DFT results

MACE-MPA-0 (machine-learned potential) predicts that Ag₄KCs₃O₄ in Imm2 has a volume of 27.1 Å³ per atom.